polar Pca2₁ Hf0.5Zr0.5O2 with cation-site Al and anion-site Cl fractions of 6.25% and 3.12% respectively, zero stress, one Hf15Zr15Al2O62Cl2 special quasirandom structure (SQS) by DFT (LDA) (remark: not checked against measurements) => mean optical dielectric constant 5.25